First-principles data

A neutral Hf vacancy in HfTaNb2N4 (Pmm2) (32-atom cell, from the pure elements) was studied in PET-OMat-S (machine-learned potential), where its ΔEf equals 2.5 eV.